Calculated properties

[a mean-field microkinetic model on r²SCAN+rVV10//rev-vdW-DF2 (worse than guessing on published processes)] thermal ALD of Ir on Ir(111) from Ir(MeCp)(chd), then O3, then H2, doses: 10 Pa for 2 s then 100 Pa for 10 s then 100 Pa for 10 s, with 5 s purges, chd: 1,3-cyclohexadiene (remark: this model missed its lab check; the model has no sink for the precursor's carbon, so any that stays limits growth; self-limited growth): net growth per cycle (GPC) of Ir at 100 °C = 1.2 atoms/nm², net growth per cycle (GPC) of Ir at 200 °C = 2.6 atoms/nm², net growth per cycle (GPC) of Ir at 300 °C = 1.9 atoms/nm², net growth per cycle (GPC) of Ir at 400 °C = 1.6 atoms/nm²